{"formula": "w-aluminum nitride", "case": "Ge–Zn defect pair (GeAl–ZnAl), charge -1, spin 1/2, about C1 symmetry, nucleus: Al with 4 N at 1.89 to 1.90 Å, 5.21 Å from the atom with the most spin", "xc": "PBEsol on HSE06 geometries", "remark": "this charge is never the stable one", "²⁷Al C_Q [MHz]": 1.80, "integrated spin magnetization in the atom's Voronoi volume [electrons]": 0.004}
{"formula": "molybdenum monocarbide (MoC)", "sg": "P-6m2", "case": "Li substituting for Mo (LiMo)", "xc": "optB86b-vdW on r²SCAN geometries", "remark": "not checked against measurements", "Li impurity formation energy, referenced to bulk Li and bulk Mo [eV]": 3.78}
{"formula": "indium arsenide (InAs)", "sg": "F-43m", "case": "under [210] uniaxial tensile stress", "xc": "r2SCAN", "lateral strain normal to both the tensile axis and [001] at 1% elongation [%]": -0.2, "lateral strain normal to both the tensile axis and [001] at 2.5% elongation [%]": -0.4, "lateral strain normal to both the tensile axis and [001] at 5% elongation [%]": -0.7, "lateral strain normal to both the tensile axis and [001] at 7.5% elongation [%]": -0.8, "lateral strain normal to both the tensile axis and [001] at 10% elongation [%]": -0.9, "lateral strain normal to both the tensile axis and [001] at 12.5% elongation [%]": -0.8}
{"formula": "In2O3 (amorphous)", "case": "O atom (bonded to 4 In; 3.85 Å from the defect) at interstitial H (charge +1; as a hydroxyl; nearest metals In at 2.4 Å, In at 2.7 Å, In at 2.8 Å, In at 2.9 Å and In at 3.7 Å)", "xc": "r2SCAN", "remark": "not checked against measurements; a learned potential made the glass; without the cell's charged background, about 0.2 eV higher per unit of positive charge; with the core hole its sign may differ", "initial-state contribution to the O 1s binding energy shift from the average over O atoms in the defect-free film [eV]": -0.22, "initial-state oxygen 1s core-electron binding energy minus that of the same atom without the defect [eV]": 0.11}